DFT results

1. the reactant complex of the gas-phase protolysis ScBr3 + HN(CH3)2 → Sc(N(CH3)2)Br2 + HBr, singlet: ωB97X-D3(BJ) H-Br bond distance (bond that forms during the reaction) 3.54 Å, Mayer bond order for the hydrogen–bromine bond established in the course of the reaction 0.00